Computed values

Crystal	Symmetry	System	Method	Remark	Result
Fe4Ti2SiGe	P4/nmm	2/2 SL	SCAN+rVV10	-	computed band gap 0.75 eV
chalcopyrite MgSiSb2	-	-	r2SCAN	-	formation energy -0.12 eV per atom
A15 Nb3Pt	Pm-3n	-	r2SCAN	-	formation energy -0.46 eV per atom
GeHfO3	R3m	-	HSE06	-	lattice constant a 5.753 Å; lattice constant c 7.287 Å; density 7.136 g/cm³; mean distance to the nearest neighbour 1.978 Å; mean distance from Hf to its 6 nearest neighbours 2.095 Å
Na2Cu2BrClI2	P3m1	2/2 SL	GW (G₀W₀@PBEsol)	-	computed band gap 2.40 eV
CuInSeS	Pmm2	1/1 SL	LDA	-	volume 21.9 Å³ per atom
Ni3HgAlGa	Pmmm	2/2 SL	PBEsol	-	density of states within about 0.4 eV of the Fermi level 0.482 states/eV per atom
ZrPdPtSi2	I-4m2	-	TPSS	doubtful: it includes the strain energy of another functional's geometry	formation energy -0.84 eV per atom
hübnerite (MnWO4)	-	-	HSE06	not the ground state	mean distance from Mn to its 6 nearest neighbours 2.189 Å
MgPbBi2	P4/mmm	-	PET-OMat-S (machine-learned potential)	-	volume 29.7 Å³ per atom
SnSiO4	I41/a	-	PBEsol	-	formation energy -2.18 eV per atom
LuTi2Ir2	I4/mmm	-	HSE06	-	density of states within about 0.4 eV of the Fermi level 0.661 states/eV per atom